DFT results

## hexagonal GaN, point defect Zn_i, electrically neutral
DFT-HSE06 results
smallest eigenvalue of the on-site force-constant matrix of Zn: 11.2 eV/Å²
intermediate principal on-site spring constant k_mid of zinc: 11.7 eV/Å²
on-site spring constant k_max of zinc in the direction of greatest stiffness: 21.5 eV/Å²